| Crystal | Space group | System | Theory | Remark | Result |
|---|---|---|---|---|---|
| diamond cubic Si | Fd-3m | Al on Si's site next to interstitial Si | DFT-HSE06 | Al_Si–Si_i(+2) has rearranged away from the named sites | net spin moment (charge +2) 1 μB |
| beta-Si3N4 | P63/m | Al on Si's site next to Mg on Si's site | DFT-HSE06 | the host may rearrange around Al_Si–Mg_Si(+1) | net spin moment (charge +1) 2 μB |
| 3C-SiC | - | N substitutional on C paired with a P substitutional on Si | DFT-HSE06 | - | net spin moment (charge +2) 0 μB; net spin moment (charge 0) 0 μB |
| monoclinic ZrO2 | - | Ca substitutional on Zr paired with a Ca substitutional on Zr | DFT-HSE06 | the host may rearrange around Ca_Zr–Ca_Zr(0) | net spin moment (charge 0) 0 μB |
| polar orthorhombic HfO2 | Pca21 | Mg substitutional on Hf paired with a Zr substitutional on Hf | DFT-HSE06 | - | net spin moment (charge 0) 0 μB; net spin moment (charge -2) 0 μB |
| aluminum nitride (AlN) | - | vacant N site | DFT-HSE06 | another spin is within 0.1 eV | net spin moment (charge -1) 0 μB |
| gallium nitride (GaN) | - | As substitutional on N paired with an O substitutional on N | DFT-HSE06 | - | net spin moment (charge +2) 1 μB; net spin moment (charge +1) 0 μB |
| alpha-Al2O3 | R-3c | C on Al's site next to Ge on Al's site | DFT-HSE06 | C_Al–Ge_Al(-6) has rearranged away from the named sites; some electrons of C_Al–Ge_Al(-6) may be the host's own; C_Al–Ge_Al(-6) may not be converged | net spin moment (charge -6) 0 μB |
| ordered Hf0.5Zr0.5O2 | Pc | La substitutional on Hf paired with a Sr substitutional on Hf, alloy in an ordered configuration | DFT-HSE06 | - | net spin moment (charge 0) 1 μB; net spin moment (charge -3) 0 μB |
| beta-Ga2O3 | C2/m | Be on Ga's site next to Hf on Ga's site | DFT-HSE06 | - | net spin moment (charge +1) 1 μB; net spin moment (charge 0) 0 μB |
| quartz-type GeO2 | - | N substitutional on O paired with the H interstitial | DFT-HSE06 | - | net spin moment (charge +2) 0 μB; net spin moment (charge +1) 1 μB; net spin moment (charge 0) 0 μB |
| cubic Y2O3 | Ia-3 | Si substitutional on Y paired with the H interstitial | DFT-HSE06 | - | net spin moment (charge +2) 0 μB; net spin moment (charge 0) 0 μB |